| formula | symmetry | functional | result |
|---|---|---|---|
| Nb7V2O10 | P4/mmm | r2SCAN+U, with independent particles | k (film, λ = 365 nm) 1.93; n (film, λ = 365 nm) 2.32 |
| LaMo2Si2C | P4/mmm | r2SCAN | net magnetic moment μ 0.00 μB per atom |
| Ag2SiO3 | Cmc21 | r2SCAN | modulus of rigidity (G) 24 GPa; elastic modulus 66 GPa |
| W2B(001) surface | I4/mcm | r2SCAN | WF 5.02 eV |